Simulation summary

orthorhombic nickel disulphide (#58), (100) surface plane, 9.0 Å thick
functional: SOGGA
remark: doubtful: it includes the strain energy of another functional's geometry
surface energy: 0.77 J/m2

CaRuSn (P4/nmm), (100) surface, 6.8 Å film
functional: DFT-r2SCAN
surface energy: 1.21 J/m2

tetragonal Sc4AsSe4 (#87), (110) surface plane, 6.0 Å thick
functional: DFT (LDA)
remark: doubtful: it includes the strain energy of another functional's geometry
surface energy: 1.16 J/m2

orthorhombic Ga3NPSb (#44), (100) surface plane, 5.5 Å thick
functional: PET-MAD-S 1.6 (machine-learned potential)
surface energy: 0.63 J/m2